DFT results

formula	theory	oxygen surface coverage [ML]
O on Ru(0001) exposed to 10 L O2 at 400 K	kinetic Monte Carlo on BEEF-vdW (Quantum ESPRESSO)	0.64